{"formula": "alpha-beryllia", "case": "vacancy on O's site, defect charge of +2", "xc": "r²SCAN", "remark": "a lower structure may have been missed; this charge state may not be the stable one", "distance from the vacant site to Be (the 3 nearest Be) [Å]": 2.05, "distance from the vacant site to Be (the 4th nearest Be) [Å]": 2.24}